DFT results

formula & space group & case & theory & result \\
\hline
fluorite-type F$_{2}$Ra (110) & - & 9.0 Å thick film & HSEsol & calculated band gap 6.91 eV \\
Mg$_{4}$IrRh$_{3}$ intermetallic & R$\bar{3}$m, #166 & (10$\bar{1}$0) slab, 5.0 Å thick film & PBEsol & density of states within about 0.2 eV of the Fermi level 1.061 states/eV per atom \\
CrNi$_{2}$ intermetallic & I4/mmm, #139 & (001) slab, 10.7 Å thick film & HISS & work function 4.21 eV \\
LiSn3BiTe5 & R3m & - & PBEsol & electron effective mass 0.23 electron masses \\
Y3Ru2Au & P4/mmm & (110) surface, 4.8 Å film & HISS & calculated band gap 0.00 eV \\
Sr2Pt3AuSi4 & P-4m2 & neutral Pt-on-Au antisite, 40-atom cell & PBEsol & density of states within about 0.4 eV of the Fermi level 0.429 states/eV per atom \\
Ga$_{3}$In$_{3}$PSb$_{5}$ & Pmm2, #25 & neutral antisite phosphorus on the antimony sublattice (site 1 of 3), 24-site supercell & TASK & density of states within about 0.4 eV of the Fermi level 0.023 states/eV per atom \\
ClErH & R$\bar{3}$m, #166 & - & r2SCAN+D3(BJ) & magnetic moment 0.94 μB per atom \\